BaPdCuSi (space group R3m) by PBEsol -> resistivity times mean free path, ρλ (mean over directions) 14.92 10⁻¹⁶ Ω m², resistivity times mean free path, ρλ (in the basal plane) 10.62 10⁻¹⁶ Ω m², resistivity times mean free path, ρλ (along c) 77.74 10⁻¹⁶ Ω m², Poisson's ratio (Hill average) 0.333, longitudinal speed of sound in a polycrystal 3.941 km/s, transverse speed of sound in a polycrystal 1.971 km/s
CaMgPH (space group R-3m) by PBEsol -> volume 18.1 Å³/atom
RuCuAl4 (space group P3m1) by PET-OMAD-S (machine-learned potential) -> shear modulus (Hill average) 42.71 GPa, Young's modulus (Hill average) 113.2 GPa, elastic constant C11 181.0 GPa, elastic constant C12 81.20 GPa, elastic constant C13 75.04 GPa, elastic constant C33 148.9 GPa
LaInO3 (space group P63/mmc) by HSE06 -> theoretical band gap 3.67 eV
Ba3Cu2AgO6 (space group C2/m) by AM05 -> density of states within about 0.4 eV of the Fermi level 0.332 states/eV per atom
Hf2WPd (space group P4/mmm), uniaxial [110] strain of +3% by r2SCAN -> mean transverse strain -0.919 %
LiSr2CuBi2 (space group P-6m2) by r2SCAN (remark: doubtful: the gap is so narrow that the bands may be crossed or inverted) -> theoretical smallest direct gap 0.100 eV
TaPtGa (space group P63/mmc) by MS0 -> energy of formation -0.59 eV/atom
MgLi2SiTe4 (space group I-42m), uniaxial [100] strain of -1% by r2SCAN -> lattice constant c 12.66 Å, density 3.949 g/cm³, mean distance to the nearest neighbour 2.616 Å, shortest distance from Li to its first shell of neighbours 2.729 Å, longest distance from Li to its first shell of neighbours 2.731 Å, mean transverse strain 0.405 %
InTaTe4 (space group P2/c) by r2SCAN+D3(BJ)-ATM -> density of states within about 0.4 eV of the Fermi level 0.382 states/eV per atom
NbIrPb (space group F-43m) by HSE06 -> theoretical band gap 1.41 eV
Li2GeSe3 (space group Imm2) by HSE06 -> theoretical band gap 1.53 eV